Crystal	Symmetry	System	Functional	Result
vanadium tin platinum sulfide VSnPtS₆	#156	-	r2SCAN+rVV10	maximum site-projected spin moment 1.367 μ_B
LaTiNO₂	#24	+3% biaxial strain in the (001) plane, other dimensions held	r2SCAN	effective mass of electrons 1.08 m_e
VWTa2C4	R-3m	-	MACE-MPA-0 (machine-learned potential)	formation energy from the elements -0.37 eV/atom
ScTiRu6B	P4/nmm	-	r2SCAN	density ρ 9.465 g cm⁻³; ⟨dNN⟩ 2.240 Å; unit cell dimension a 5.593 Å; cell parameter along the c axis 7.963 Å